First-principles data

BLYP+D3(BJ) run on Mg3HgZn2S6 [Cm] (remark: doubtful: it includes the strain energy of another functional's geometry) finished: E_f = -1.2 eV/atom
MACE-MPA-0 (machine-learned potential) run on trigonal NiAgPd₂Au₂ [P3m1] finished: E_f = 0.0 eV/atom